Compound	Symmetry	Functional	Remark	Result
RbAg3Te2	C2/m	HSE06 hybrid DFT	-	calculated band gap 0.95 eV
SrSnGe	P3m1	DFT (PBEsol)	-	magnetic moment 0.00 μB per atom
TlPb3Se4	Pm-3m	anisotropic Eliashberg theory in PBEsol	-	superconducting temperature by anisotropic Eliashberg theory 8.0 K
ThLa3	Pm-3m, cubic	DFT (PBEsol)	-	logarithmic mean energy of the phonons that couple 7.1 meV; London penetration depth without defects 65 nm; coherence length without defects 10 nm; spread of the superconducting gap over the Fermi surface 10 %; product of λ and the phonons' mean square energy 129 meV²
Cd2Rb2Si2O7	P-31m, trigonal	r2SCAN, averaged at 300 K	-	mean hole mass 2.25 mₑ
Au4CaLi2	I4/mmm, tetragonal	DFT (PBE)	-	formation energy -0.61 eV per atom
SnEuCl4	P4/mmm, tetragonal	the free ion's multiplets	-	free f ion's effective moment at 300 K 7.9 μB
BiKF4	Pmmn, orthorhombic	HSE06 hybrid DFT	-	calculated band gap 6.47 eV
YRh6Ge4	P-6m2	r2SCAN meta-GGA	-	calculated band gap 0.00 eV
PdBr4Cl2	Immm, orthorhombic	r2SCAN+rVV10	-	magnetic moment 0.00 μB per atom
Pd2Mg2Sr	I4/mmm, tetragonal	r2SCAN meta-GGA	-	formation energy -0.58 eV per atom
NiLaSr2	P-3m1, trigonal	r2SCAN meta-GGA	-	formation energy -0.13 eV per atom
LiNb3I8	P3m1	r2SCAN+D4, averaged at 300 K	-	mean hole mass 2.72 mₑ
TcLuSrH6	P6_3mc, hexagonal	r2SCAN meta-GGA	-	density 6.57 g/cm³; energy above competing phases 15 meV/atom; cohesive energy 3.51 eV/atom
Li5H5O2	I4/mmm, tetragonal	HSE06 hybrid DFT	-	calculated least direct gap 4.51 eV
ordered Rb0.75K0.25I	Pm-3m, cubic	G0W0 from r2SCAN (with r2SCAN's spin-orbit coupling added)	-	calculated least direct gap by G0W0 with spin-orbit coupling 6.17 eV; calculated excess of the least direct gap over the band gap by G0W0 with spin-orbit coupling 0.00 eV
BeZr2	I4/mcm, tetragonal	r2SCAN meta-GGA	-	volume 18.0 Å³ per atom
AuCu2Ni	P4/mmm, tetragonal	r2SCAN meta-GGA	-	density 12.50 g/cm³; energy above competing phases 61 meV/atom; cohesive energy 3.94 eV/atom; states at Fermi level 0.45 per eV per atom
SmBiV2O8	I-4m2	r2SCAN, of the electrons alone, at long wavelengths	-	refractive index 2.145; birefringence 0.243
Au2RhTi	Pmmn, orthorhombic	r2SCAN meta-GGA	-	magnetic moment 0.00 μB per atom
HgPb2Br6	P-1, triclinic	rev-vdW-DF2	-	formation energy -0.74 eV per atom
Pd6Er2B	Fm-3m, cubic	r2SCAN meta-GGA	4f levels left out	calculated band gap 0.00 eV
TlTbLi2	Fm-3m, cubic	r2SCAN meta-GGA	4f levels left out	calculated band gap 0.00 eV
hexagonal antiperovskite Ba3SbN	-	r2SCAN+rVV10	-	electron effective mass 0.41 electron masses